First-principles data

When Cu2HgSSnTe3 (Cm, No. 8) is calculated with r2SCAN+rVV10, the shear modulus is 21 GPa and the Young's modulus is 55 GPa. When L12 FeNi3 (Pm-3m) (elements: metals) is calculated with DFT-r2SCAN, the energy of the cheapest swap of two unlike atoms is 0.74 eV. When the (110) surface of B2 TiCo (Pm-3m) is calculated with DFT-r2SCAN (remark: on (110), O next to Ti, H to Co and Ti), the barrier to splitting adsorbed H2O in r2SCAN is 0.30 eV and the transition-state energy for splitting H2O in r2SCAN is -0.576 eV. We ran DFT-r2SCAN on AsCa2MgN (P21/m, No. 11) and found that its energy of formation is -1.09 eV per atom. We ran DFT-r2SCAN on CdBe2Se3 (Cmc21) and found that its volume is 20.4 Å³ per atom. When LuYO3 (Pnma) is calculated with r2SCAN+rVV10, the calculated band gap is 4.96 eV. We ran r2SCAN+rVV10 on IrMnY (Pnma, No. 62) and found that its largest atomic moment is 3.84 μB, its magnetisation is 0.00 T, its size of the spin polarisation at Fermi level is 0.00 % and its lead of parallel spins over the best other order is -250 meV per magnetic atom. We ran DFT-r2SCAN on interstitial O in Co4FeGa (C2/m, No. 12) and found that its binding energy of one added O atom is -0.26 eV, its volume that one added O atom takes up is 12.8 Å³ and its change of the cell's net moment with one O atom added is 1.18 μB. When λ-lanthanum borate is calculated with r2SCAN+rVV10, quasi-harmonic to first order, the mean linear thermal expansion at 300 K by r2SCAN is 11.1 10⁻⁶/K, the mean Grüneisen parameter at 300 K by r2SCAN is 1.61, the thermal pressure coefficient at 300 K by r2SCAN is 3.63 MPa/K, the thermal expansion along a at 300 K by r2SCAN is 20.3 10⁻⁶/K, the thermal expansion along b at 300 K by r2SCAN is 7.3 10⁻⁶/K and the thermal expansion along c at 300 K by r2SCAN is 5.7 10⁻⁶/K. We ran DFT-r2SCAN on Si15TiZr48 (P1, No. 1) and found that its net moment is 0.00 μB per atom. We ran r2SCAN, for its lowest face on Y5Ga2O2 (Imma) and found that its surface energy is 1.01 J/m² and its work function is 2.39 eV. We ran HSEsol on As16Mg8SiSn7 (I-4, No. 82) and found that its calculated band gap is 1.40 eV.